Calculated properties

| crystal | space group | system | theory | remark | result |
|---|---|---|---|---|---|
| Cu7P | Fm-3m | neutral Cu antisite on the P site, 32-atom simulation cell | WC | - | DOS within ~0.4 eV of EF 0.292 states/eV per atom |
| La3NiAl5 | P31m | - | BEEF-vdW | - | DOS within ~0.4 eV of EF 0.696 states/eV per atom |
| FeNb2V3 | R-3m | Zn replacing Fe, on 1 of 4 sublattice sites | PBEsol | - | DOS within ~0.4 eV of EF 1.009 states/eV per atom |
| CuIr5MoW5 | Pm | neutral W vacancy (site 1 of 5), 24-atom simulation cell | r²SCAN | - | DOS within ~0.4 eV of EF 0.702 states/eV per atom |
| C2SiTi3 | P63/mmc | Pd replacing Si, on 1 of 8 sublattice sites | HISS | - | DOS within ~0.4 eV of EF 0.241 states/eV per atom |
| Pt5Rh6Ta | Cmmm | neutral Ta antisite on the Pt site (site 2 of 3), 36-atom simulation cell | PBEsol | - | DOS within ~0.4 eV of EF 1.051 states/eV per atom |
| Co4Ir2TaTi | Pmm2 | neutral Co vacancy (site 2 of 4), 32-atom simulation cell | rev-vdW-DF2 | - | DOS within ~0.4 eV of EF 1.116 states/eV per atom; spin polarization near EF -3.63 %; total spin magnetic moment of the cell 1.255 Bohr magnetons; largest local magnetic moment (spin contribution) 0.128 Bohr magnetons |
| SrMg9Y2 | R-3m | - | r²SCAN | - | DOS within ~0.4 eV of EF 0.759 states/eV per atom |
| Ca3Au2Ga7 | C2/m | neutral H interstitial, 36-atom cell | r²SCAN | - | DOS within ~0.4 eV of EF 0.319 states/eV per atom |
| Ca6GaZn | I4/mmm | neutral Zn vacancy, 32-atom simulation cell | HSE12s | - | DOS within ~0.4 eV of EF 0.688 states/eV per atom |
| hexagonal WC | P-6m2 | In substituting for W, 1 in 18 | r²SCAN | - | DOS within ~0.4 eV of EF 0.207 states/eV per atom |
| Pt3RhSb8 | R-3 | neutral Pt vacancy, 24-atom simulation cell | OFR2 | - | DOS within ~0.4 eV of EF 0.422 states/eV per atom |
| CrV4W3 | P4/mmm | neutral vanadium vacancy (14-fold site), 32-atom simulation cell | HSE06 | - | DOS within ~0.4 eV of EF 0.730 states/eV per atom |
| Pd2SbTi | P4/mmm | - | HISS | - | DOS within ~0.4 eV of EF 0.390 states/eV per atom |
| Zr7TaC4N4 | Pm | Hf substituting for Zr (site 5 of 7), 14.3% Hf | HISS | - | DOS within ~0.4 eV of EF 0.219 states/eV per atom |
| SrRh2As2 | I4/mmm | Pb substituting for As, 1 in 10 | WC | - | DOS within ~0.4 eV of EF 0.665 states/eV per atom |
| Ba2EuNbO6 | I4/m | - | MS-PBEl | doubtful: the cells may be in different spin or electronic states, so their differences needn't come from the stated change | DOS within ~0.4 eV of EF 0.329 states/eV per atom |
| B2TiW | Amm2 | neutral B vacancy (site 1 of 2), 28-atom simulation cell | r²SCAN+SOC | - | DOS within ~0.4 eV of EF 0.276 states/eV per atom |
| AlRh2Ti | I4/mmm | neutral Rh vacancy, 32-atom simulation cell | r²SCAN | - | DOS within ~0.4 eV of EF 0.356 states/eV per atom |
| Ca5SrZn6 | Cmmm | - | rev-vdW-DF2 | - | DOS within ~0.4 eV of EF 0.680 states/eV per atom |
| GeLa4Ru4Si2Sn | I4mm | - | PBEsol | - | DOS within ~0.4 eV of EF 0.715 states/eV per atom; G_Hill 36.81 GPa; VRH-averaged elastic modulus E 95.37 GPa; highest Gamma-point phonon wavenumber of the calculated cell 343.2 cm^-1; mixing energy relative to La2Ru2GeSi and La2Ru2SnSi in the P4mm structure 8.099 meV per atom; νH 0.295 |
| Sr2NiCu3Si2 | P3m1 | neutral B interstitial, 32-atom cell | r²SCAN | - | DOS within ~0.4 eV of EF 0.360 states/eV per atom |
| CGe2Si5 | P3m1 | Ga replacing Si (site 3 of 5), doped with 20% gallium | HSE06 | - | DOS within ~0.4 eV of EF 0.117 states/eV per atom |
| Hf2Se8TaTi | P2/m | vanadium replacing Hf (site 1 of 2), on 1 of 4 sublattice sites | rVV10 | - | DOS within ~0.4 eV of EF 0.480 states/eV per atom; spin polarization near EF 26.96 %; total spin magnetic moment of the cell 1.59 Bohr magnetons; largest local magnetic moment (spin contribution) 1.420 Bohr magnetons |